First-principles data

Crystal  Symmetry  System  Theory  Remark  Result
Co4Pt2Cu  R-3m, #166  -  PET-OMat-S (machine-learned potential)  -  E_form 0.06 eV/atom
t-zirconia  -  Re substitutional on Zr, on 1 of 16 sublattice sites  LDA  -  total spin magnetic moment of the cell 1 Bohr magnetons; largest atomic spin magnetic moment 0.725 Bohr magnetons
PbTe3  P4/nmm, #129  Bi substitutional on Pb, on 1 of 8 sublattice sites  r2SCAN-L  doubtful: it includes the strain energy of another functional's geometry  substitution energy E_sub 0.23 eV
NdY3S6  P21/m, #11  (010) face, 5.9 Å thick film  GGA-PBEsol  -  surface energy per unit area 0.90 J/m2